{"formula": "amorphous SiBCN with 8% H (modelled as Si28B24N54C8H10)", "case": "reaction B-C + CH3OH → B-OCH3 + H-C of one molecule with one B-C bond, at one 1.55 Å bond picked as typical, with the attacked B bonded to 2 N and 1 C, and the leaving C to 2 B and 2 Si at angles of 99°, 111° and 118° to the bond, at the transition state", "xc": "r²SCAN+rVV10", "remark": "the glass is a bond-switching model", "Bader charge on the attacked B atom [e]": 2.26, "Bader effective charge of the departing C atom [e]": -2.48, "partial charge (Bader) on the molecule's O [e]": -1.28, "transferred-H Bader charge [e]": 0.37}